Simulation summary

At the r²SCAN level, Ca1 Cr1 F5(1 1 -2) surface [#15] shows a surface energy per unit area of 0.57 J/m².
According to r²SCAN, the (11-2) surface of Li2AgF5 [C2/m] (remark: perhaps lowered by a distortion) has a surface energy per unit area of 0.13 J/m².
According to r²SCAN, Co2 Cu1 Ge2(0001) surface [#156] has a surface energy per unit area of 1.31 J/m².
According to r²SCAN, Ag2 Ca1 S4 Sn1(0 0 1) surface [#111] has a surface energy per unit area of 0.21 J/m².